Q: What does DFT (r2SCAN) give for the (11-20) facet of hexagonal V4ZnC2S (space group P-6m2) (t_film = 4.5 Å)?
A: The electron work function is 4.5 eV.

Task: estimate the rVV10 result for orthorhombic Zr2RuRh (space group Amm2).
Answer: electronic density of states near the Fermi level (within about 0.4 eV) 0.529 states/eV per atom